Calculated properties

compound & symmetry & system & observed & functional & result \\
\hline
spinel CdAl$_2$O$_4$ & - & - & - & PBEsol & D$_{calc}$ 5.175 g/cm3; average distance from each atom to its closest neighbor 1.968 Å; a-axis lattice constant 8.394 Å; smallest separation between any cadmium atom and another atom 2.111 Å \\
anatase (TiO$_2$) & - & - & smallest direct gap = 3.5 eV (anatase) & HSE06 & theoretical E$_g$^dir 4.008 eV \\
In3Ga2P5 & R3m & +1.5% uniaxial strain along [11-20] & - & GFN1-xTB (tight binding) & elastic strain energy 1.370 meV atom⁻¹; uniaxial stress σ (positive in tension) 1.189 GPa \\
GeBiSbTe4 & - & sheet & - & PBEsol & a-axis lattice constant 4.227 Å; unit-cell edge length b 7.328 Å; average distance from each atom to its closest neighbor 2.952 Å; thickness between the outermost atoms 11.05 Å; d$_{min}$(Te–first shell) 2.798 Å; longest center-to-vertex distance in the Te coordination polyhedron 3.223 Å \\